Simulation summary

At the HSE06 ΔSCF on r2SCAN geometries level, the metal atom (of those within 4 Å) whose 1s level changes most at an O vacancy (charge +2) in InGaZnO<sub>4</sub> with an amorphous structure (remark: not checked against measurements; a learned potential made the glass; without the cell's charged background, about 0.2 eV higher per unit of positive charge; some sites include a lasting rearrangement of the glass) shows an In 3d BE shift vs. the defect-free film's In mean (average of the 8 sites with 4 O as bonded neighbors) of 0.57 eV, an In 3d BE shift vs. the defect-free film's In mean (average of the 13 sites with 5 O as bonded neighbors) of 0.39 eV, a ΔE<sub>B</sub>(Zn 2p) relative to the Zn average in the defect-free film (mean of 32 sites where the atom is Zn) of 0.57 eV, a minimum Zn 2p core-level binding-energy shift over 32 Zn sites (relative to the Zn mean in the defect-free film) of -0.75 eV, a highest Zn 2p core-level shift among 32 Zn sites, relative to the mean Zn 2p binding energy of the defect-free film of 1.28 eV and a Zn 2p BE shift vs. the defect-free film's Zn mean (average of the 12 sites with 3 O as bonded neighbors) of 0.86 eV. At the r2SCAN ΔSCF level, an In atom (neighbours O at 2.03, 2.14, 2.15 and 2.63 Å; H at 1.75 Å; nearest metal In at 2.99 Å; 1.75 Å from the defect) at an O vacancy holding one H (charge +1; as H on metal; the missing O was bonded to 2 In and 2 Zn; nearest metals In at 2.1 Å, In at 2.3 Å, Zn at 2.5 Å, Zn at 3.1 Å and In at 3.7 Å) in a-InGaZnO (In:Ga:Zn = 2:1:2) (remark: not checked against measurements; a learned potential made the glass; without the cell's charged background, about 0.2 eV higher per unit of positive charge) shows a core-electron binding energy shift ΔCEBE of In 3d from the In mean in the defect-free film of 0.01 eV. At the r2SCAN ΔSCF level, the point defect Na<sub>In</sub> in cubic indium oxide (charge -2, on the In site with 6 O at 2.18 Å, atom: In with 6 O at 2.12 to 2.28 Å, 3.3 Å from the defect) (remark: such values missed their lab check, which had only other elements) shows an In 3d core-level shift relative to the same site in the perfect crystal of -0.85 eV, an In 3d BE shift referenced to the mean over In sites in the pristine host of -0.84 eV, an initial-state In 3d binding-energy shift with respect to the corresponding site in the pristine crystal of -0.86 eV and a ΔE<sub>B</sub>(In 3d) due to final-state effects (vs. the same site in the pristine host) of 0.01 eV. According to LAK ΔSCF on r2SCAN geometries, an In atom (with a share of the trapped electrons; neighbours O at 2.12, 2.33 and 2.40 Å; H at 2.43 Å; nearest metal In at 2.84 Å; 1.89 Å from the defect) at an O vacancy holding one H (charge -1; as H on metal; the missing O was bonded to 3 In and 1 Zn; nearest metals In at 1.9 Å, Zn at 2.3 Å, In at 2.3 Å, In at 2.5 Å and In at 3.7 Å) in a-InGaZnO (In:Ga:Zn = 5:1:3) (remark: not checked against measurements; a learned potential made the glass; it may ionize in a larger cell; metals trap two of the electrons, and in HSE06 such forms are almost never as stable as charge +1; without the cell's charged background, about 0.2 eV higher per unit of positive charge) has a core-electron binding energy shift ΔCEBE of In 3d from the In mean in the defect-free film of -0.33 eV. At the HSE06 ΔSCF on r2SCAN geometries level, an In atom (with a share of the trapped electrons; neighbours O at 2.11, 2.15, 2.16, 2.28 and 2.41 Å; nearest metal In at 2.98 Å; 2.26 Å from the defect) at an O vacancy holding one H (charge -1; as H on metal; the missing O was bonded to 4 In; nearest metals In at 1.9 Å, In at 2.0 Å, In at 2.3 Å, In at 2.3 Å and Ga at 3.5 Å) in a-InGaZnO (In:Ga:Zn = 3:1:2) (remark: not checked against measurements; a learned potential made the glass; metals trap two of the electrons, and in HSE06 such forms are almost never as stable as charge +1; without the cell's charged background, about 0.2 eV higher per unit of positive charge) shows a core-electron binding energy shift ΔCEBE of In 3d from the In mean in the defect-free film of -0.23 eV. According to LAK ΔSCF on r2SCAN geometries, an In atom (neighbours O at 2.14, 2.15, 2.17, 2.19, 2.34 and 2.36 Å; nearest metal Zn at 2.93 Å) in a-InGaZnO (In:Ga:Zn = 1:2:1) (defect-free, quenched sample 2) (remark: not checked against measurements; a learned potential made the glass) has a core-electron binding energy shift ΔCEBE of In 3d from the In mean in the defect-free film of 0.07 eV. According to HSE06 ΔSCF on r2SCAN geometries, an In atom (neighbours O at 2.02, 2.09, 2.10 and 2.11 Å; nearest metal Zn at 3.36 Å; 2.11 Å from the defect) at an O vacancy (charge +2; the missing O was bonded to 3 In; nearest metals In at 2.1 Å, In at 2.3 Å, In at 2.5 Å, In at 2.9 Å and In at 3.4 Å) in amorphous In-Ga-Zn oxide (In:Ga:Zn = 10:1:1) (remark: not checked against measurements; a learned potential made the glass; without the cell's charged background, about 0.2 eV higher per unit of positive charge) has a core-electron binding energy shift ΔCEBE of In 3d from the In mean in the defect-free film of 0.77 eV. At the r2SCAN ΔSCF on HSE06 geometries level, an In atom (bonded to 4 O at 2.03 to 2.17 Å; 2.6 Å into the amorphous InGaZnO4 from the interface) in a stack of amorphous HfO<sub>2</sub> film on amorphous InGaZnO<sub>4</sub> (remark: atoms' shifts narrowly missed their lab check; one small model of the interface) shows an In 3d XPS peak shift towards higher binding energy from the average position inside the amorphous InGaZnO<sub>4</sub> of 0.13 eV. At the LAK ΔSCF on r2SCAN geometries level, a random atom in a-InGaZnO (In:Ga:Zn = 4:2:3) (defect-free) (remark: not checked against measurements; a learned potential made the glass) shows a ΔE<sub>B</sub>(In 3d) relative to the In average in the defect-free film (mean of 12 sites) of -0.02 eV, a minimum ΔE<sub>B</sub>(In 3d) over 12 sites, referenced to the mean for In in the defect-free film of -0.50 eV, an In 3d core-level shift (CLS) from the mean In 3d BE of the defect-free film, maximum across 12 sites of 0.34 eV, a 1σ spread of the In 3d core-level binding-energy shift over 12 sites of 0.26 eV, an In 3d BE shift vs. the defect-free film's In mean (average of the 5 sites with 5 O as bonded neighbors) of 0.10 eV and an In 3d BE shift vs. the defect-free film's In mean (average of the 7 sites with 6 O as bonded neighbors) of -0.10 eV. According to r2SCAN ΔSCF, an In atom (with a share of the trapped electrons; neighbours O at 2.10, 2.14, 2.19, 2.21 and 2.32 Å; nearest metal In at 3.00 Å; 2.23 Å from the defect) at an O vacancy (charge 0; the missing O was bonded to 3 In; nearest metals In at 1.8 Å, In at 2.2 Å, In at 2.3 Å, In at 2.8 Å and Ga at 3.8 Å) in amorphous In-Ga mixed oxide with a molar In-to-Ga ratio of 3:1 (remark: not checked against measurements; a learned potential made the glass) has a core-electron binding energy shift ΔCEBE of In 3d from the In mean in the defect-free film of -0.31 eV. At the LAK ΔSCF on r2SCAN geometries level, an In atom (with a share of the trapped electrons; neighbours O at 2.11, 2.14, 2.14 and 2.60 Å; nearest metal In at 2.75 Å; 3.91 Å from the defect) at an O vacancy holding one H (charge -1; as H on metal; the missing O was bonded to 4 Ga; nearest metals Ga at 1.7 Å, Ga at 2.0 Å, Ga at 2.2 Å, Ga at 2.2 Å and Ga at 3.3 Å) in amorphous In-Ga mixed oxide with a molar In-to-Ga ratio of 1:2 (remark: not checked against measurements; a learned potential made the glass; it may ionize in a larger cell; metals trap two of the electrons, and in HSE06 such forms are almost never as stable as charge +1; without the cell's charged background, about 0.2 eV higher per unit of positive charge) shows a core-electron binding energy shift ΔCEBE of In 3d from the In mean in the defect-free film of -0.98 eV. At the r2SCAN ΔSCF level, an In atom (with a share of the trapped electrons; neighbours O at 2.11, 2.23, 2.27 and 2.32 Å; nearest metal Zn at 2.53 Å; 2.53 Å from the defect) at interstitial H (charge -1; as a hydroxyl; nearest metals Zn at 2.3 Å, In at 2.5 Å, In at 2.6 Å, In at 2.6 Å and In at 2.8 Å) in a-InGaZnO (In:Ga:Zn = 4:1:1) (remark: not checked against measurements; a learned potential made the glass; it may ionize in a larger cell; metals trap two of the electrons, and in HSE06 such forms are almost never as stable as charge +1; without the cell's charged background, about 0.2 eV higher per unit of positive charge) shows a core-electron binding energy shift ΔCEBE of In 3d from the In mean in the defect-free film of -0.54 eV. According to r2SCAN ΔSCF on HSE06 geometries, an In atom (bonded to 5 O at 2.04 to 2.40 Å; 6.6 Å into the amorphous InGaZn4O7 from the interface) in a stack of amorphous Al<sub>2</sub>O<sub>3</sub> film on amorphous InGaZn<sub>4</sub>O<sub>7</sub> (remark: atoms' shifts narrowly missed their lab check; one small model of the interface) has an In 3d XPS peak shift towards higher binding energy from the average position inside the amorphous InGaZn<sub>4</sub>O<sub>7</sub> of 0.08 eV. At the r2SCAN ΔSCF level, an In atom (neighbours O at 2.14, 2.18, 2.19, 2.21, 2.24 and 2.62 Å; nearest metal Zn at 3.14 Å) in amorphous In-Zn mixed oxide with a molar In-to-Zn ratio of 1:3 (defect-free, quenched sample 2) (remark: not checked against measurements; a learned potential made the glass) shows a core-electron binding energy shift ΔCEBE of In 3d from the In mean in the defect-free film of 0.13 eV. At the HSE06 ΔSCF on r2SCAN geometries level, an In atom (with a share of the trapped electrons; neighbours O at 2.18, 2.19, 2.22, 2.23 and 2.37 Å; nearest metal In at 2.79 Å; 2.87 Å from the defect) at interstitial H (charge -1; as a hydroxyl; nearest metals Zn at 2.4 Å, Zn at 2.5 Å, In at 2.8 Å, In at 2.9 Å and In at 2.9 Å) in a-InGaZnO (In:Ga:Zn = 2:2:1) (remark: not checked against measurements; a learned potential made the glass; metals trap two of the electrons, and in HSE06 such forms are almost never as stable as charge +1; includes a lasting rearrangement of the glass; without the cell's charged background, about 0.2 eV higher per unit of positive charge) shows a core-electron binding energy shift ΔCEBE of In 3d from the In mean in the defect-free film of -0.50 eV. According to LAK ΔSCF on r2SCAN geometries, an In atom (neighbours O at 2.02, 2.10, 2.12, 2.14 and 2.17 Å; nearest metal Ga at 3.11 Å) in a-InGaZnO (In:Ga:Zn = 2:1:1) (defect-free, quenched sample 2) (remark: not checked against measurements; a learned potential made the glass) has a core-electron binding energy shift ΔCEBE of In 3d from the In mean in the defect-free film of -0.23 eV. At the HSE06 ΔSCF on r2SCAN geometries level, an In atom (neighbours O at 2.17, 2.23, 2.23, 2.25 and 2.29 Å; H at 1.86 Å; nearest metal In at 3.19 Å; 1.86 Å from the defect) at an O vacancy holding two H (charge 0; as two H on metals; the missing O was bonded to 4 In; nearest metals In at 2.1 Å, In at 2.2 Å, In at 2.6 Å, In at 2.6 Å and In at 3.5 Å) in amorphous In-Ga oxide (In:Ga = 2:1) (remark: not checked against measurements; a learned potential made the glass) shows a core-electron binding energy shift ΔCEBE of In 3d from the In mean in the defect-free film of 0.16 eV. At the r2SCAN ΔSCF level, an In atom (with a share of the trapped electrons; neighbours O at 2.14, 2.15, 2.31 and 2.33 Å; nearest metal In at 3.04 Å; 2.55 Å from the defect) at interstitial H (charge -1; as a hydroxyl; nearest metals In at 2.5 Å, In at 2.6 Å, In at 2.7 Å, Zn at 2.8 Å and In at 2.8 Å) in a-InGaZnO (In:Ga:Zn = 3:1:1) (remark: not checked against measurements; a learned potential made the glass; metals trap two of the electrons, and in HSE06 such forms are almost never as stable as charge +1; includes a lasting rearrangement of the glass; without the cell's charged background, about 0.2 eV higher per unit of positive charge) shows a core-electron binding energy shift ΔCEBE of In 3d from the In mean in the defect-free film of -0.42 eV.